Calculated properties

RPBE run on NbTiSi4 in No. 22 (remark: doubtful: it includes the strain energy of another functional's geometry) finished: formation energy = -0.52 eV per atom
DFT (PBE) run on Sc4Y3N7 in No. 12 finished: formation energy = -1.79 eV per atom
SCAN run on In2Ga3BAl2P8 in No. 6 (remark: doubtful: it includes the strain energy of another functional's geometry) finished: formation energy = -0.38 eV per atom
PBE+D3(BJ) run on Ge3Si3P4As2 in Cm finished: formation energy = -0.05 eV per atom